DFT results

* regular Al-O bonding site near the all-amorphous interface of Al2O3 on SiO2, 0.6 Å into the amorphous Al2O3 from interface 1, total charge 0, reaction: among the atoms of Al-O + HF, a step that breaks Al-O, Al-O, Al-F and O-H and forms Al-F, Al-F, O-H and O-H: HISS (remark: one path at one site in one model; not checked against measurements) energy difference between final and initial states, E_f − Ei 0.35 eV
* near-interface As dangling bond with two As-Ga back bonds in Al2O3/As-terminated GaAs(001), 0.7 Å into the GaAs from interface 1, the upper As-terminated (001) face of GaAs against Al2O3, total charge -1, reaction: As-H + H in a bond of the channel → bare As + H2: r2SCAN (remark: one path at one site in one model; the bonds that change differ from those named; the H2 is bound to the site; an end point may not be fully relaxed; the path dips below its end; not checked against measurements) energy difference between final and initial states, E_f − Ei 1.08 eV
* a regular Si-O bond near the interface of Si4O5N2 on Si(001), 1.4 Å into the amorphous Si4O5N2 from interface 1, total charge 0, reaction: among the atoms of Si-O + H2, a step that breaks H-H and forms Si-H and O-H: HSE06 (remark: one path at one site in one model; the products have a lower arrangement; not checked against measurements) energy difference between final and initial states, E_f − Ei 1.55 eV
* dangling bond of N3≡Ga• type near the SiO2 interface with both polar faces of Al0.25Ga0.75N, 0.6 Å into the Al0.25Ga0.75N from interface 1, the metal face, (0001), of Al0.25Ga0.75N against SiO2, total charge 0, reaction: Ga-H + H′2 → Ga-H′ + HH′: r2SCAN (remark: one path at one site in one model; not checked against measurements) energy difference between final and initial states, E_f − Ei 0.00 eV
* near-interface Si dangling bond backed by three Si, Al2O3 on Si(001), 0.5 Å into the Si from interface 2, the lower (001) face of Si against Al2O3, total charge 0, reaction: among the atoms of Si-Cl + H2O, a step that breaks Si-Cl, Al-O and O-H and forms Si-O, Al-Cl and O-H: HSE06 (remark: one path at one site in one model; the products have a lower arrangement; not checked against measurements) energy difference between final and initial states, E_f − Ei -0.48 eV
* dangling bond of N3≡Ga• type near the SiO2 interface with both polar faces of GaN, 0.7 Å into the GaN from interface 1, the Ga face, (0001), of GaN against SiO2, total charge 0, reaction: Ga-H → bare Ga + H on a nearby anion: HSE06 (remark: one path at one site in one model; not checked against measurements) energy difference between final and initial states, E_f − Ei 1.89 eV
* regular Al-O bond near the interface of Al2O3 on In0.5Ga0.5As(110), 1.8 Å into the amorphous Al2O3 from interface 1, the upper (110) face of In0.5Ga0.5As against Al2O3, total charge 0, reaction: Al-O + H2 → Al-H + H-O: RPBE (remark: one path at one site in one model; may include a change elsewhere in the stack; not checked against measurements) energy difference between final and initial states, E_f − Ei 0.95 eV